{"formula": "hydrogen–vacancy complex (one H in V_O) in low-density amorphous InGaZnO4 with ρ = 4.75 g/cm³", "case": "H attached to Ga at a distance of 1.54 Å, q = -1, no O closer to H than the one at 2.62 Å", "xc": "r²SCAN", "remark": "a learned potential made the glass; this method's wavenumbers just missed their lab check", "highest harmonic vibrational frequency of H [cm-1]": 1960, "QB(H) [e]": -0.41}